First-principles data

At the DFT-PBEsol level, Ni₄Mn (space group C2/m, No. 12) shows a N(E) within ~0.4 eV of EF of 1.655 states/eV per atom, a spin polarisation of the electronic states near the Fermi level of -23.55 % and a maximum spin magnetic moment on a single atom of 0.484 μ_B. Experimentally, Ni0.8Mn0.2 (alloy) has an ordered moment of 0.98 μB (for Mn, 96 K, in 20 kOe field, neutron diffuse scattering).